Calculated properties

## rhombohedral GaMg3La4 (space group R-3m), under an applied pressure of 3 GPa
vdW-DF2 results
DOS near EF (about ±0.2 eV): 1.008 states/eV per atom

## tetragonal CuRh2Si2 (space group P4/mbm)
DFT-PBEsol results
lowest zone-center optical phonon frequency (negative if imaginary): 38.91 cm-1
electronic mean free path ℓ at 300 K: 8.840 nm